Calculated properties

r²SCAN gives interstitial N at the (101) twin boundary in C54 TiSi2 (1.24 solute atoms per nm², with a the shortest axis and c the longest) (remark: not checked against measurements) an E_seg (best site, relative to the matching site in bulk TiSi2, negative if bound) of -0.46 eV.